Q: What does r²SCAN give for Zr31RuO64 (space group P-42m, #111)?
A: The net magnetization is 0.00 μ_B/atom.

Task: estimate the r²SCAN+rVV10 result for ordered Hg0.3125Cd0.6875P2 (space group P1, #1).
Answer: net magnetization 0.00 μ_B/atom

Q: What does r²SCAN+rVV10 give for Bi3AsTe3 (space group Pm)?
A: The net magnetization is 0.00 μ_B/atom.

Q: What does r²SCAN+rVV10 give for Ba5AgSi2O (space group I4/mcm, #140)?
A: The net magnetization is 0.00 μ_B/atom.

Task: estimate the r²SCAN result for Li4MgIn2GeTe4S4 (space group P-42m, #111).
Answer: net magnetization 0.00 μ_B/atom

Task: estimate the r²SCAN result for Th4ZrAgIn2 (space group I4/mcm, #140).
Answer: net magnetization 0.00 μ_B/atom

Task: estimate the PBEsol result for BaLa5AlSnO2 (space group P4/mmm, #123).
Answer: net magnetization 0.00 μ_B/atom

Q: What does r²SCAN give for Zr4Be2Ge6TeS (space group P4mm, #99)?
A: The net magnetization is 0.00 μ_B/atom.